Simulation summary

Formula  System  Method  Remark  EB(Hf 4f7/2) − EB(substrate Hf 4f7/2) [eV]  Initial-state part of BE(Hf 4f7/2) − BE(substrate Hf 4f7/2) [eV]  Relaxation contribution to the Hf 4f7/2 chemical shift with respect to the substrate peak [eV]
aminated monoclinic HfO2(001), with 3.8 bridging NH2 and 3.8 bridging OH per nm²  surface Hf atom (bonded to 5 O and N, and to O of the adsorbate; 1.2 Å below the adsorbate-free surface's top heavy atom) beside reacted acetic acid (split into C2H3O2 (on Hf) and H (on N)), coverage 0.95 per nm²  r2SCAN ΔSCF on r2SCAN+rVV10 geometries  its lab check passed, but had no case like this; the surface is metastable, as it has a lower form; other products may be lower; less sure for a transition metal in a compound  0.02  -0.14  0.16